Computed values

Cd3MgSe3Te [P3m1] / HSE06 hybrid DFT / computed smallest direct gap: 1.592 eV
rhombohedral tungsten disulfide / LDA (VWN) / computed smallest direct gap: 1.827 eV [measured: smallest direct gap = 2.06 eV (3R, 77 K, A exciton transition energy, exciton binding not added)]
monoclinic La4S2TeSeH4 [C2/m], -1.5% biaxial strain parallel to (010) / HSE06 hybrid DFT / computed smallest direct gap: 2.802 eV
tetragonal NaAgCdGeSe4 [I-4], ε = +1% along [100], all other strain components zero / GW (G0W0@HSE06) / computed smallest direct gap: 2.200 eV